We ran TDDFT on the F centre (PBE0, in an embedded cluster) on tetragonal Rb3Mg2Cl7 in I4/mmm and found that its splitting of the F centre's band by TDDFT is 0.93 eV.